Relaxed structures from a DFT study of an In vacancy near the interface of pseudomorphic In0.5Ga0.5As on InP(001)

They can include metastable forms and reference structures, such as a clean host or a free molecule. Learned potentials proposed many of the starting structures, and made any amorphous part.

A periodic cell (As56Ga24In71P40, charge +1), relaxed in r2SCAN:
191
Lattice="11.8138 0 0 0 11.8138 0 0 0 35.5036" pbc="T T T"
As 4.336 1.577 0.783
As 10.237 1.571 0.798
As 1.492 4.349 0.798
As 7.402 4.339 0.783
As 4.337 7.484 0.796
As 10.244 7.48 0.782
As 1.496 10.248 0.784
As 7.402 10.248 0.794
In 5.854 0.001 2.225
In 5.865 5.902 2.223
In 11.762 5.915 2.235
In 11.768 11.806 2.225
Ga 2.917 2.961 2.258
Ga 8.804 2.953 2.267
Ga 2.907 8.87 2.265
Ga 8.818 8.853 2.258
As 1.552 1.468 3.702
As 7.434 1.468 3.728
As 4.265 4.452 3.724
As 10.143 4.457 3.719
As 1.553 7.379 3.724
As 7.461 7.362 3.716
As 10.166 10.339 3.717
As 4.248 10.37 3.727
In 11.765 2.968 5.14
Ga 2.889 0.026 5.196
In 5.839 2.958 5.21
Ga 2.909 5.918 5.187
Ga 8.781 5.896 5.211
In 5.848 8.852 5.151
In 11.76 8.855 5.193
Ga 8.792 11.799 5.163
As 10.158 1.481 6.594
As 1.536 4.439 6.636
As 7.429 10.33 6.634
As 4.203 1.513 6.708
As 7.41 4.444 6.72
As 10.174 7.344 6.669
As 4.265 7.39 6.66
As 1.533 10.368 6.665
In 5.83 0.001 8.089
In 11.709 0.023 8.093
Ga 8.8 2.9 8.08
In 11.799 5.894 8.148
Ga 8.783 8.828 8.071
Ga 2.902 8.878 8.101
Ga 2.848 3.024 8.183
In 5.756 5.889 8.212
As 10.132 10.329 9.513
As 7.404 1.499 9.555
As 10.245 4.293 9.607
As 7.472 7.347 9.571
As 1.543 7.426 9.58
As 4.234 10.371 9.578
As 1.382 1.563 9.664
As 4.084 4.494 9.755
Ga 8.8 0.002 10.938
In 5.854 3.031 11.024
Ga 8.888 5.901 11.038
In 5.88 8.877 11.01
In 11.733 8.899 10.989
Ga 2.84 0.007 11.065
As 11.774 3.043 11.151
Ga 2.631 5.978 11.306
As 10.255 1.487 12.336
As 4.331 1.44 12.464
As 7.513 4.438 12.476
As 10.312 7.305 12.482
As 4.313 7.395 12.496
As 1.576 10.292 12.498
As 7.534 10.327 12.458
In 0.533 5.768 13.391
In 0.028 0.014 13.908
Ga 8.976 3.017 13.887
In 5.943 5.936 13.936
Ga 8.924 8.824 13.895
Ga 3.011 8.863 13.977
In 5.981 11.796 13.976
Ga 3.25 2.647 14.247
As 10.496 4.504 15.141
As 7.604 1.53 15.346
As 1.622 7.334 15.313
As 4.365 4.427 15.42
As 7.562 7.409 15.383
As 4.369 10.321 15.421
As 10.247 10.323 15.356
As 1.585 1.444 15.479
Ga 9.032 5.901 16.69
Ga 8.907 0.005 16.815
Ga 2.954 5.923 16.841
In 0.044 8.82 16.816
In 6.013 2.944 16.906
In 11.809 3.028 16.871
In 5.968 8.849 16.912
Ga 3.014 11.764 16.892
As 7.583 4.555 18.236
As 4.425 1.387 18.309
As 10.321 1.39 18.285
As 1.58 4.523 18.322
As 4.412 7.271 18.305
As 10.327 7.281 18.277
As 1.569 10.377 18.302
As 7.501 10.445 18.307
In 3.002 2.952 19.882
In 8.904 2.951 19.863
In 0.037 5.911 19.921
In 5.991 5.892 19.881
In 2.998 8.836 19.887
In 8.909 8.852 19.858
In 0.043 11.806 19.897
In 5.952 11.809 19.93
P 1.507 1.491 21.359
P 7.417 1.505 21.367
P 4.501 4.413 21.35
P 10.378 4.409 21.366
P 1.504 7.399 21.381
P 7.421 7.403 21.357
P 4.471 10.311 21.369
P 10.383 10.315 21.357
In 2.999 5.897 22.831
In 8.891 5.902 22.839
In 2.982 11.808 22.839
In 8.894 11.808 22.833
In 0.031 2.946 22.87
In 5.94 2.95 22.879
In 0.029 8.861 22.879
In 5.941 8.85 22.872
P 4.448 1.469 24.328
P 10.356 1.469 24.328
P 1.513 4.434 24.322
P 7.413 4.439 24.333
P 4.452 7.375 24.33
P 10.355 7.378 24.33
P 1.505 10.346 24.334
P 7.414 10.343 24.325
In 2.971 2.948 25.817
In 8.878 2.949 25.816
In 0.022 5.901 25.81
In 5.924 5.903 25.82
In 2.971 8.855 25.816
In 8.876 8.857 25.817
In 0.016 11.811 25.819
In 5.924 11.808 25.813
P 1.485 1.478 27.294
P 7.391 1.477 27.291
P 4.44 4.43 27.294
P 10.351 4.432 27.289
P 1.485 7.383 27.291
P 7.392 7.385 27.294
P 4.441 10.339 27.292
P 10.347 10.338 27.293
In 5.909 2.949 28.777
In 0.002 2.951 28.775
In 2.955 5.903 28.777
In 8.864 5.903 28.776
In 0.002 8.856 28.776
In 5.909 8.857 28.776
In 2.956 11.811 28.778
In 8.861 11.81 28.777
P 4.418 1.487 30.258
P 10.326 1.487 30.254
P 1.476 4.424 30.256
P 7.384 4.424 30.256
P 4.419 7.394 30.255
P 10.326 7.392 30.257
P 1.476 10.332 30.256
P 7.383 10.331 30.256
In 5.893 5.905 31.717
In 11.801 5.903 31.718
In 5.894 11.81 31.717
In 11.8 11.813 31.717
In 2.939 2.952 31.759
In 8.848 2.95 31.757
In 2.941 8.859 31.757
In 8.847 8.858 31.757
P 1.446 1.459 33.223
P 7.358 1.455 33.22
P 4.413 4.459 33.223
P 10.324 4.453 33.222
P 1.451 7.363 33.22
P 7.356 7.363 33.222
P 4.416 10.363 33.222
P 10.321 10.364 33.221
In 2.924 0 34.725
In 5.878 2.95 34.671
In 11.784 2.951 34.686
In 2.924 5.909 34.732
In 8.833 5.903 34.724
In 5.878 8.858 34.679
In 11.786 8.858 34.672
In 8.831 11.811 34.73

A periodic cell (As56Ga24In71P40, charge +3), relaxed in HSE06:
191
Lattice="11.8138 0 0 0 11.8138 0 0 0 35.5036" pbc="T T T"
As 4.356 1.569 0.74
As 1.514 4.348 0.747
As 7.418 4.337 0.742
As 10.265 7.472 0.74
As 1.512 10.247 0.742
As 10.256 1.56 0.755
As 4.358 7.475 0.753
As 7.42 10.246 0.751
In 5.88 0.002 2.164
Ga 8.824 2.946 2.209
Ga 2.939 2.961 2.199
In 5.892 5.903 2.167
In 11.795 5.914 2.169
Ga 2.932 8.869 2.206
Ga 8.843 8.852 2.201
In 11.787 11.798 2.17
As 1.573 1.464 3.647
As 7.456 1.458 3.685
As 10.188 4.45 3.656
As 4.297 4.451 3.676
As 1.572 7.381 3.675
As 7.488 7.359 3.669
As 10.194 10.336 3.678
As 4.284 10.368 3.674
Ga 2.922 0.027 5.12
In 11.782 2.947 5.07
In 5.864 2.952 5.139
Ga 2.945 5.928 5.114
Ga 8.842 5.898 5.127
In 5.891 8.866 5.083
In 11.789 8.854 5.133
Ga 8.818 11.793 5.115
As 10.194 1.469 6.561
As 1.556 4.434 6.56
As 7.494 4.416 6.624
As 10.21 7.347 6.631
As 4.306 7.406 6.598
As 7.46 10.323 6.608
As 1.548 10.392 6.604
As 4.243 1.497 6.652
Ga 8.839 2.885 8.038
In 5.902 5.918 8.034
Ga 8.828 8.832 8.037
Ga 2.952 8.936 7.995
In 5.863 11.812 8.044
In 11.733 0.016 8.061
Ga 2.84 2.993 8.064
In 11.809 5.848 8.063
As 7.449 1.475 9.526
As 4.292 4.407 9.542
As 7.502 7.353 9.545
As 1.546 7.46 9.46
As 10.195 10.302 9.517
As 1.388 1.585 9.634
As 10.285 4.279 9.59
As 4.261 10.382 9.552
Ga 3.263 6.28 10.659
Ga 8.858 0.005 10.917
Ga 2.867 0.042 11.018
In 5.929 2.983 11.025
Ga 8.88 5.854 10.991
In 0.007 8.906 11.008
In 5.938 8.919 10.978
As 0.008 3.067 11.132
As 10.3 1.521 12.329
As 10.217 7.39 12.425
As 4.331 1.462 12.459
As 7.514 4.443 12.48
As 4.364 7.41 12.496
As 1.578 10.359 12.488
As 7.525 10.383 12.459
In 0.004 0.028 13.939
Ga 8.894 2.95 13.872
Ga 2.965 8.901 13.916
Ga 8.849 8.88 13.922
In 5.955 5.907 13.971
In 5.933 11.788 13.987
In 11.552 6.144 14.241
Ga 3.262 2.614 14.293
As 7.552 1.499 15.377
As 4.345 4.433 15.439
As 1.666 7.393 15.405
As 7.519 7.418 15.419
As 4.333 10.294 15.426
As 10.233 10.327 15.382
As 1.562 1.439 15.507
As 10.21 4.327 15.456
In 5.973 2.932 16.945
Ga 2.958 5.885 16.936
Ga 8.852 5.91 16.893
In 0.014 8.874 16.922
Ga 2.986 11.749 16.929
Ga 8.877 11.806 16.864
In 0.023 2.956 17.024
In 5.928 8.853 16.955
As 4.397 1.376 18.341
As 10.294 7.292 18.334
As 7.466 10.433 18.346
As 10.277 1.36 18.363
As 1.557 4.524 18.401
As 7.465 4.519 18.367
As 4.387 7.282 18.36
As 1.551 10.395 18.377
In 8.876 2.938 19.949
In 8.873 8.857 19.928
In 2.986 2.931 19.951
In 5.916 5.897 19.991
In 11.811 5.92 19.995
In 2.97 8.835 19.959
In 0.007 11.798 19.988
In 5.927 11.805 19.98
P 1.484 1.483 21.407
P 7.386 1.489 21.415
P 4.451 4.399 21.419
P 10.352 4.406 21.412
P 1.478 7.395 21.427
P 7.392 7.4 21.404
P 4.451 10.31 21.408
P 10.351 10.303 21.413
In 0.012 2.945 22.92
In 5.919 2.943 22.932
In 2.962 5.893 22.897
In 8.866 5.901 22.89
In 0.006 8.854 22.933
In 5.919 8.853 22.922
In 2.964 11.802 22.89
In 8.869 11.803 22.89
P 4.43 1.462 24.361
P 10.339 1.464 24.355
P 1.486 4.426 24.362
P 7.395 4.432 24.362
P 4.433 7.371 24.357
P 10.336 7.369 24.362
P 1.488 10.339 24.362
P 7.394 10.337 24.36
In 2.957 2.943 25.847
In 8.866 2.946 25.844
In 0.003 5.898 25.846
In 5.91 5.901 25.846
In 2.958 8.852 25.845
In 8.863 8.853 25.847
In 0.003 11.808 25.845
In 5.91 11.805 25.846
P 1.475 1.471 27.306
P 7.383 1.472 27.303
P 4.432 4.425 27.305
P 10.338 4.425 27.306
P 1.476 7.378 27.304
P 7.382 7.378 27.306
P 4.431 10.332 27.305
P 10.339 10.333 27.304
In 5.905 2.947 28.782
In 11.811 2.947 28.782
In 2.951 5.901 28.782
In 8.858 5.9 28.783
In 5.905 8.854 28.781
In 11.812 8.854 28.781
In 2.951 11.807 28.783
In 8.858 11.808 28.781
P 10.326 1.48 30.248
P 1.476 4.42 30.249
P 4.419 7.388 30.249
P 7.383 10.326 30.249
P 4.419 1.481 30.251
P 7.383 4.419 30.25
P 10.327 7.387 30.25
P 1.476 10.327 30.25
In 2.943 2.95 31.738
In 8.853 2.948 31.736
In 5.899 5.903 31.699
In 11.806 5.9 31.7
In 2.946 8.857 31.736
In 8.851 8.855 31.736
In 5.898 11.808 31.699
In 11.804 11.81 31.7
P 1.455 1.456 33.198
P 7.366 1.452 33.195
P 10.333 4.446 33.198
P 4.423 4.452 33.195
P 1.46 7.361 33.194
P 7.365 7.36 33.198
P 4.425 10.357 33.198
P 10.33 10.357 33.196
In 5.891 2.95 34.629
In 11.795 2.948 34.645
In 5.892 8.857 34.638
In 11.8 8.856 34.63
In 2.941 5.908 34.683
In 8.846 5.9 34.681
In 2.937 11.812 34.68
In 8.843 11.808 34.683

A periodic cell (As56Ga24In71P40, charge +2, net moment 1 μB), relaxed in HSE06:
191
Lattice="11.8138 0 0 0 11.8138 0 0 0 35.5036" pbc="T T T"
As 4.355 1.572 0.75
As 10.256 1.565 0.764
As 7.416 4.342 0.751
As 1.512 4.352 0.758
As 4.356 7.478 0.762
As 10.264 7.476 0.75
As 1.51 10.251 0.751
As 7.418 10.251 0.76
In 5.88 0.006 2.182
Ga 2.937 2.965 2.216
Ga 8.824 2.952 2.224
In 5.889 5.907 2.184
In 11.792 5.918 2.187
Ga 2.93 8.872 2.222
Ga 8.841 8.858 2.218
In 11.786 11.805 2.186
As 1.571 1.469 3.663
As 7.457 1.466 3.696
As 4.294 4.454 3.69
As 10.185 4.455 3.673
As 1.57 7.385 3.689
As 7.485 7.365 3.683
As 10.193 10.342 3.691
As 4.281 10.371 3.687
Ga 2.92 0.029 5.142
In 11.78 2.954 5.096
Ga 2.939 5.929 5.138
In 5.886 8.868 5.107
Ga 8.818 11.801 5.135
In 5.866 2.958 5.16
Ga 8.836 5.904 5.151
In 11.786 8.859 5.154
As 10.193 1.475 6.582
As 1.553 4.438 6.583
As 7.485 4.425 6.646
As 4.301 7.407 6.616
As 10.208 7.353 6.647
As 7.458 10.331 6.619
As 1.547 10.393 6.622
As 4.244 1.502 6.664
Ga 2.945 8.93 8.027
In 5.861 0.002 8.066
In 11.738 0.025 8.089
Ga 8.838 2.898 8.065
Ga 2.843 2.992 8.094
In 5.888 5.922 8.072
In 11.803 5.854 8.095
Ga 8.825 8.842 8.059
As 7.442 1.485 9.543
As 1.533 7.466 9.489
As 10.191 10.313 9.532
As 10.269 4.299 9.615
As 4.273 4.42 9.573
As 7.496 7.364 9.559
As 4.26 10.382 9.566
As 1.398 1.588 9.654
Ga 3.194 6.249 10.745
Ga 8.849 0.011 10.941
Ga 2.861 0.036 11.039
In 5.918 2.991 11.049
Ga 8.892 5.9 11.025
In 5.932 8.921 10.998
In 11.775 8.884 11.042
As 11.812 3.087 11.162
As 10.287 1.528 12.35
As 4.309 1.477 12.473
As 7.523 4.444 12.487
As 10.272 7.327 12.495
As 4.362 7.418 12.514
As 1.574 10.338 12.496
As 7.534 10.372 12.476
In 0.131 5.754 13.826
In 0.007 0.026 13.938
Ga 8.913 2.971 13.915
Ga 8.884 8.845 13.925
In 5.953 5.901 13.973
Ga 2.947 8.875 13.959
In 5.926 11.796 13.985
Ga 3.193 2.685 14.257
As 7.545 1.5 15.379
As 4.345 4.437 15.449
As 10.281 4.402 15.379
As 1.609 7.347 15.36
As 7.52 7.417 15.417
As 4.329 10.302 15.426
As 10.232 10.327 15.382
As 1.555 1.449 15.506
Ga 8.899 5.909 16.838
In 5.97 2.934 16.942
Ga 2.942 5.92 16.897
In 0.01 8.832 16.871
In 5.925 8.854 16.944
Ga 2.978 11.755 16.92
Ga 8.875 11.807 16.858
In 11.797 2.979 16.979
As 4.392 1.377 18.339
As 7.489 4.528 18.337
As 10.294 7.289 18.327
As 1.537 10.376 18.347
As 7.465 10.431 18.343
As 10.278 1.365 18.354
As 1.556 4.522 18.369
As 4.385 7.282 18.353
In 2.976 2.94 19.927
In 8.872 2.942 19.929
In 2.965 8.839 19.936
In 8.876 8.852 19.913
In 0.006 5.911 19.968
In 5.928 5.892 19.96
In 0.011 11.791 19.959
In 5.924 11.805 19.967
P 1.481 1.482 21.393
P 7.386 1.491 21.407
P 4.454 4.401 21.403
P 10.353 4.406 21.402
P 1.477 7.394 21.415
P 7.391 7.398 21.395
P 4.447 10.31 21.401
P 10.352 10.305 21.403
In 0.01 2.943 22.903
In 5.915 2.945 22.916
In 2.964 5.894 22.877
In 8.867 5.9 22.875
In 0.006 8.854 22.916
In 5.917 8.851 22.906
In 2.961 11.804 22.874
In 8.869 11.804 22.875
P 4.428 1.463 24.354
P 10.338 1.465 24.35
P 1.487 4.427 24.352
P 7.394 4.433 24.355
P 4.431 7.371 24.351
P 10.335 7.37 24.356
P 1.487 10.34 24.355
P 7.393 10.337 24.352
In 2.955 2.945 25.837
In 8.864 2.947 25.835
In 0.003 5.898 25.834
In 5.909 5.901 25.837
In 2.957 8.853 25.835
In 8.862 8.854 25.837
In 0.002 11.809 25.836
In 5.909 11.806 25.835
P 1.474 1.473 27.304
P 7.381 1.473 27.301
P 4.43 4.427 27.302
P 10.338 4.426 27.302
P 1.474 7.379 27.3
P 7.381 7.38 27.303
P 4.43 10.333 27.302
P 10.337 10.334 27.302
In 5.903 2.949 28.779
In 11.81 2.949 28.779
In 2.95 5.903 28.779
In 8.857 5.902 28.779
In 5.903 8.856 28.779
In 11.81 8.855 28.778
In 2.95 11.809 28.78
In 8.856 11.809 28.779
P 10.324 1.482 30.25
P 4.417 1.483 30.252
P 1.474 4.422 30.25
P 7.382 4.422 30.251
P 4.418 7.39 30.25
P 10.325 7.389 30.252
P 1.474 10.329 30.251
P 7.381 10.329 30.25
In 2.942 2.952 31.741
In 8.851 2.95 31.74
In 5.897 5.905 31.703
In 11.804 5.903 31.704
In 2.945 8.859 31.739
In 8.85 8.858 31.74
In 5.897 11.811 31.703
In 11.803 11.812 31.703
P 1.454 1.459 33.203
P 7.365 1.455 33.2
P 10.331 4.449 33.203
P 4.421 4.455 33.201
P 1.459 7.364 33.2
P 7.364 7.363 33.203
P 4.423 10.359 33.203
P 10.329 10.36 33.201
In 5.89 2.953 34.64
In 5.891 8.86 34.649
In 11.798 8.86 34.641
In 2.936 0.002 34.691
In 11.795 2.952 34.655
In 2.939 5.911 34.694
In 8.845 5.905 34.691
In 8.843 11.812 34.694

A periodic cell (As56Ga24In71P40, charge +1), relaxed in HSE06:
191
Lattice="11.8138 0 0 0 11.8138 0 0 0 35.5036" pbc="T T T"
As 4.339 1.569 0.765
As 10.24 1.564 0.779
As 7.401 4.343 0.766
As 1.491 4.352 0.778
As 4.34 7.477 0.777
As 10.247 7.473 0.764
As 1.495 10.252 0.766
As 7.4 10.252 0.776
In 5.855 0 2.211
Ga 2.917 2.959 2.241
Ga 8.805 2.95 2.249
In 5.865 5.9 2.21
In 11.763 5.913 2.221
Ga 2.908 8.868 2.248
Ga 8.819 8.851 2.241
In 11.769 11.804 2.212
As 1.548 1.468 3.691
As 7.429 1.469 3.716
As 4.27 4.448 3.712
As 10.149 4.454 3.708
As 1.548 7.378 3.712
As 7.456 7.362 3.705
As 10.172 10.336 3.706
As 4.253 10.367 3.715
In 11.766 2.966 5.132
In 5.847 8.851 5.145
Ga 2.89 0.024 5.187
In 5.838 2.957 5.201
Ga 2.909 5.917 5.177
Ga 8.782 5.894 5.201
In 11.761 8.853 5.184
Ga 8.791 11.797 5.152
As 10.161 1.479 6.587
As 1.532 4.437 6.631
As 7.424 10.329 6.629
As 4.207 1.512 6.702
As 7.404 4.444 6.714
As 10.179 7.342 6.664
As 4.268 7.389 6.655
As 1.529 10.365 6.66
In 5.829 0 8.087
In 11.707 0.019 8.086
Ga 8.797 2.898 8.074
In 11.799 5.891 8.145
Ga 8.782 8.827 8.067
Ga 2.901 8.875 8.1
Ga 2.848 3.024 8.182
In 5.754 5.888 8.21
As 10.137 10.327 9.513
As 7.4 1.497 9.555
As 10.249 4.285 9.605
As 7.467 7.345 9.572
As 1.54 7.419 9.583
As 4.239 10.369 9.58
As 1.373 1.56 9.662
As 4.087 4.495 9.759
Ga 8.8 0.001 10.94
In 5.855 3.029 11.026
Ga 8.887 5.897 11.039
In 5.881 8.875 11.015
In 11.736 8.897 10.989
Ga 2.84 0.006 11.069
As 11.773 3.035 11.139
Ga 2.626 5.974 11.322
As 10.263 1.488 12.337
As 4.338 1.438 12.47
As 7.51 4.435 12.482
As 10.311 7.31 12.483
As 4.319 7.395 12.506
As 1.573 10.29 12.505
As 7.532 10.326 12.465
In 0.524 5.793 13.416
In 0.029 0.013 13.913
Ga 8.979 3.016 13.896
In 5.947 5.936 13.944
Ga 8.925 8.825 13.907
Ga 3.017 8.866 13.99
In 5.986 11.796 13.983
Ga 3.263 2.64 14.267
As 10.504 4.504 15.155
As 1.626 7.339 15.334
As 7.604 1.527 15.359
As 4.378 4.431 15.438
As 7.561 7.404 15.397
As 4.378 10.325 15.436
As 10.255 10.325 15.37
As 1.582 1.438 15.49
Ga 9.035 5.899 16.711
Ga 8.91 0.004 16.835
In 0.047 8.824 16.834
In 6.019 2.944 16.92
In 0 3.025 16.885
Ga 2.958 5.923 16.864
In 5.972 8.848 16.924
Ga 3.016 11.765 16.913
As 4.432 1.393 18.329
As 10.327 1.395 18.306
As 1.58 4.516 18.342
As 7.584 4.548 18.26
As 4.419 7.277 18.326
As 10.333 7.286 18.297
As 1.569 10.373 18.325
As 7.501 10.438 18.328
In 8.908 2.95 19.886
In 3.005 2.95 19.902
In 0.039 5.91 19.937
In 5.994 5.891 19.898
In 3.001 8.836 19.908
In 8.911 8.85 19.879
In 0.046 11.807 19.916
In 5.954 11.808 19.946
P 1.51 1.488 21.376
P 7.42 1.501 21.383
P 4.502 4.414 21.366
P 10.381 4.41 21.383
P 1.507 7.395 21.395
P 7.424 7.4 21.373
P 4.474 10.312 21.385
P 10.385 10.315 21.372
In 3 5.895 22.845
In 8.896 11.806 22.846
In 0.034 2.946 22.881
In 5.942 2.949 22.888
In 8.894 5.901 22.853
In 5.943 8.849 22.882
In 0.031 8.859 22.888
In 2.984 11.806 22.853
P 4.451 1.469 24.337
P 10.359 1.468 24.336
P 1.514 4.432 24.331
P 7.415 4.437 24.341
P 4.454 7.375 24.338
P 10.358 7.377 24.338
P 1.507 10.343 24.342
P 7.416 10.341 24.334
In 2.973 2.946 25.822
In 8.88 2.947 25.82
In 0.023 5.9 25.815
In 5.926 5.901 25.824
In 2.973 8.854 25.821
In 8.879 8.855 25.821
In 0.018 11.809 25.823
In 5.926 11.807 25.818
P 1.487 1.476 27.295
P 7.393 1.475 27.293
P 4.442 4.429 27.295
P 10.352 4.431 27.291
P 1.487 7.382 27.293
P 7.394 7.383 27.295
P 4.443 10.337 27.293
P 10.349 10.336 27.295
In 0.004 2.949 28.773
In 5.911 2.947 28.775
In 2.957 5.902 28.775
In 8.866 5.901 28.774
In 0.004 8.854 28.774
In 5.91 8.855 28.774
In 2.958 11.809 28.775
In 8.863 11.809 28.774
P 10.328 1.484 30.248
P 1.477 4.423 30.25
P 4.421 7.391 30.25
P 7.384 10.33 30.25
P 4.42 1.484 30.252
P 7.385 4.423 30.25
P 10.328 7.39 30.251
P 1.477 10.331 30.25
In 8.849 2.948 31.745
In 2.94 2.95 31.747
In 5.895 5.903 31.71
In 11.802 5.901 31.711
In 2.942 8.857 31.745
In 8.848 8.856 31.745
In 5.895 11.808 31.709
In 11.801 11.81 31.709
P 1.447 1.459 33.21
P 7.359 1.455 33.207
P 10.325 4.449 33.209
P 4.414 4.455 33.21
P 1.452 7.364 33.207
P 7.357 7.364 33.209
P 4.417 10.358 33.209
P 10.322 10.36 33.208
In 5.88 2.949 34.657
In 11.785 2.95 34.671
In 2.925 5.907 34.713
In 8.834 5.901 34.705
In 5.88 8.856 34.665
In 11.787 8.857 34.658
In 2.925 11.812 34.705
In 8.832 11.809 34.71

A periodic cell (As56Ga24In71P40, charge +1), relaxed in HSE06:
191
Lattice="11.8138 0 0 0 11.8138 0 0 0 35.5036" pbc="T T T"
As 4.353 1.569 0.756
As 10.255 1.56 0.767
As 1.511 4.348 0.76
As 7.416 4.339 0.755
As 4.357 7.474 0.765
As 10.266 7.469 0.756
As 1.511 10.249 0.755
As 7.418 10.248 0.763
In 5.879 0.001 2.192
Ga 8.823 2.947 2.233
Ga 2.933 2.961 2.226
In 5.889 5.903 2.195
In 11.794 5.91 2.201
Ga 2.931 8.868 2.231
Ga 8.841 8.852 2.226
In 11.785 11.8 2.197
As 1.568 1.464 3.674
As 7.455 1.462 3.703
As 10.185 4.445 3.681
As 4.291 4.452 3.695
As 1.573 7.38 3.696
As 7.485 7.362 3.69
As 10.193 10.334 3.696
As 4.282 10.365 3.696
In 11.773 2.941 5.119
In 5.888 8.864 5.126
Ga 8.814 11.792 5.147
Ga 2.92 0.023 5.157
In 5.856 2.952 5.171
Ga 2.945 5.93 5.157
Ga 8.838 5.898 5.163
In 11.785 8.85 5.168
As 10.185 1.454 6.598
As 1.55 4.438 6.586
As 7.477 4.419 6.645
As 4.311 7.404 6.638
As 7.459 10.326 6.634
As 1.549 10.379 6.631
As 4.242 1.494 6.675
As 10.208 7.346 6.656
Ga 8.817 2.883 8.074
Ga 2.836 2.994 8.104
In 11.802 5.846 8.113
In 5.911 5.923 8.102
Ga 8.826 8.833 8.084
Ga 2.95 8.929 8.057
In 5.859 11.809 8.091
In 11.728 11.805 8.108
As 1.536 7.457 9.505
As 7.432 1.475 9.569
As 1.389 1.569 9.639
As 10.245 4.282 9.595
As 4.287 4.41 9.569
As 7.521 7.357 9.598
As 10.195 10.279 9.567
As 4.257 10.392 9.596
Ga 3.228 6.25 10.738
In 5.945 8.928 11.019
Ga 8.835 11.797 10.964
Ga 2.885 0.086 11.087
In 5.873 2.948 11.095
As 11.784 3.047 11.114
Ga 8.938 5.892 11.081
In 11.767 8.835 11.103
As 10.279 1.509 12.349
As 7.507 4.438 12.487
As 4.367 7.418 12.519
As 1.569 10.352 12.496
As 7.535 10.363 12.52
As 4.159 1.621 12.563
As 10.445 7.148 12.589
In 0.513 5.384 13.838
Ga 8.924 2.99 13.918
Ga 8.961 8.771 13.914
In 0.029 0.055 13.97
In 5.855 0.061 13.96
Ga 2.693 3.213 14.005
In 5.934 5.883 14.003
Ga 2.928 8.873 13.961
As 7.542 1.505 15.362
As 4.313 4.429 15.444
As 10.325 4.416 15.358
As 1.601 7.332 15.353
As 7.533 7.41 15.406
As 4.325 10.315 15.406
As 10.241 10.321 15.37
As 1.589 1.527 15.457
Ga 8.924 5.904 16.813
Ga 8.867 11.801 16.837
In 5.945 2.946 16.899
Ga 2.99 5.956 16.879
In 0.023 8.828 16.853
In 5.93 8.865 16.914
Ga 2.971 11.808 16.864
In 11.781 2.937 16.965
As 4.393 1.387 18.326
As 1.556 4.529 18.328
As 7.491 4.526 18.307
As 10.302 7.293 18.319
As 1.548 10.401 18.313
As 7.462 10.432 18.335
As 10.259 1.352 18.36
As 4.404 7.309 18.363
In 5.919 0.001 19.947
In 8.863 2.95 19.909
In 2.966 2.959 19.893
In 0.021 5.904 19.94
In 5.944 5.896 19.938
In 2.966 8.864 19.914
In 8.88 8.853 19.895
In 0.016 11.786 19.938
P 1.483 1.489 21.377
P 7.383 1.495 21.401
P 4.457 4.407 21.385
P 10.355 4.41 21.388
P 1.481 7.403 21.397
P 7.398 7.401 21.391
P 4.448 10.321 21.398
P 10.355 10.306 21.396
In 2.96 0.002 22.859
In 0.011 2.946 22.883
In 5.911 2.95 22.899
In 2.967 5.901 22.852
In 8.874 5.902 22.86
In 0.008 8.853 22.9
In 5.918 8.855 22.89
In 8.87 11.808 22.857
P 10.34 1.468 24.342
P 1.49 4.432 24.339
P 7.395 4.436 24.346
P 4.432 7.374 24.344
P 1.488 10.343 24.346
P 7.395 10.34 24.345
P 4.428 1.469 24.35
P 10.338 7.372 24.351
In 8.864 2.949 25.822
In 2.954 2.951 25.826
In 0.006 5.899 25.823
In 5.91 5.903 25.824
In 2.957 8.857 25.822
In 8.863 8.856 25.825
In 0.002 11.811 25.824
In 5.909 11.809 25.823
P 1.474 1.475 27.298
P 7.382 1.475 27.296
P 4.431 4.429 27.297
P 10.339 4.427 27.296
P 1.476 7.381 27.296
P 7.382 7.381 27.298
P 4.431 10.335 27.297
P 10.338 10.335 27.297
In 5.903 2.95 28.772
In 11.809 2.949 28.773
In 2.95 5.904 28.773
In 8.858 5.902 28.772
In 5.903 8.857 28.772
In 11.811 8.856 28.771
In 2.95 11.811 28.773
In 8.856 11.81 28.772
P 4.417 1.483 30.249
P 10.324 1.482 30.248
P 1.474 4.422 30.248
P 7.382 4.422 30.248
P 4.419 7.39 30.249
P 10.326 7.388 30.249
P 1.474 10.329 30.248
P 7.381 10.329 30.248
In 8.85 2.949 31.739
In 2.942 2.951 31.74
In 5.898 5.904 31.703
In 11.804 5.902 31.704
In 2.944 8.859 31.739
In 8.85 8.856 31.739
In 5.896 11.81 31.702
In 11.803 11.811 31.703
P 1.454 1.457 33.204
P 7.364 1.453 33.201
P 10.331 4.447 33.203
P 4.421 4.453 33.201
P 1.459 7.362 33.2
P 7.364 7.361 33.204
P 4.423 10.358 33.204
P 10.329 10.357 33.202
In 5.889 2.951 34.646
In 11.798 8.856 34.648
In 2.935 0 34.696
In 11.794 2.949 34.659
In 2.939 5.909 34.698
In 8.846 5.902 34.696
In 5.891 8.858 34.653
In 8.842 11.809 34.698
